Computed values

With LDA (VWN), we obtain for ScLa (space group P-3m1) a density of states within about 0.2 eV of the Fermi level of 1.744 states/eV per atom and a mean Fermi velocity of 1.882 10⁵ m/s.
With DFT-r2SCAN, we obtain for BaZnAgSnGe (space group Imm2) a density of states within about 0.2 eV of the Fermi level of 0.295 states/eV per atom.
Calculations on B2 FeSi with DFT-HSE06 yield a density of states within about 0.2 eV of the Fermi level of 0.046 states/eV per atom.
With DFT (LDA), we obtain for LaAgMgCd4 (space group P4/mmm) a density of states within about 0.2 eV of the Fermi level of 0.728 states/eV per atom.
Calculations on Ti3Ir2Pd (space group P4/mmm) with WC yield a density of states within about 0.2 eV of the Fermi level of 1.129 states/eV per atom.
With MS-PBEl, we obtain for SrCu4In (space group F-43m) (in the unit cell of CaCu4In) a density of states within about 0.2 eV of the Fermi level of 0.440 states/eV per atom.
With HSEsol, we obtain for TaTi3Mo4 (space group Pmm2) a density of states within about 0.2 eV of the Fermi level of 0.645 states/eV per atom.
Calculations on KNaCd2Bi2 (space group P4mm) (in the unit cell of KNaMg2Bi2) with r2SCAN+SOC yield a density of states within about 0.2 eV of the Fermi level of 0.078 states/eV per atom.